DFT results

We ran PET-OMAD-S (machine-learned potential) on NbV2C2 (R-3m, rhombohedral) and found that its shear modulus (VRH average) is 108.5 GPa, its Young's modulus (Voigt–Reuss–Hill average) is 281.4 GPa, its elastic stiffness coefficient c11 is 419.7 GPa, its elastic stiffness coefficient c12 is 119.1 GPa, its elastic stiffness coefficient c13 is 148.0 GPa and its elastic stiffness coefficient c33 is 400.4 GPa.

When TiRuRhIn (F-43m, cubic) is calculated with DFT-HSE06, the density of states N(E) averaged over approximately EF ± 0.2 eV is 0.056 states/eV per atom.

In experiments on unstrained KNiF3 (cubic perovskite, Pm-3m), the band gap is 6.2 eV (approximate value). When perovskite potassium nickel trifluoride (Pm-3m, cubic) (-0.75% (001) biaxial strain) is calculated with DFT-PBEsol, the calculated energy gap is 1.3 eV.

We ran DFT-PBEsol on zincblende mercury telluride and found that its relative total energy (P42/mnm phase taken as zero) is -43.74 meV atom⁻¹.